Computed values

Within HSEsol, the (100) surface plane of Co1 Cu1 La1 P2 [I-4m2] (film 5.9 angstroms in thickness) is found to have a calculated band gap of 0.00 eV.